Computed values

Task: estimate the DFT-PBEsol result for Ca substituting for Ba (site 1 of 2) in Ba4La3YTe8 in R-3m (1 in 8).
Answer: density of states within about 0.4 eV of the Fermi level 0.510 states/eV per atom

Q: What does HISS give for a (11-20)-oriented surface of RbScTe2 in R-3m (10.6 Å thick film) (remark: doubtful: it includes the strain energy of another functional's geometry)?
A: The surface energy is 0.41 J/m2.

Q: What does M06-SX give for Sc4AgZn2In in R-3m?
A: The density of states within about 0.4 eV of the Fermi level is 0.448 states/eV per atom.

Task: estimate the WC result for Ga3AlBAs5 in Cm (remark: doubtful: it includes the strain energy of another functional's geometry).
Answer: formation energy -0.19 eV/atom

Q: What does DFT-PBEsol give for Sr2PdZn in R3m?
A: The density of states within about 0.2 eV of the Fermi level is 0.627 states/eV per atom.

Q: What does HISS give for tetraberyllium boride (Be4B) in P4/nmm?
A: The density of states within about 0.2 eV of the Fermi level is 0.072 states/eV per atom.

Q: What does r2SCAN+D3(BJ)-ATM give for orthorhombic Cu2GeSe3 in Imm2?
A: The density of states within about 0.4 eV of the Fermi level is 0.160 states/eV per atom.

Task: estimate the DFT-r2SCAN result for the Ga(Si) defect in Sc7Si2Te2 in Imm2 (1 in every 6 substituted).
Answer: substitution energy 0.40 eV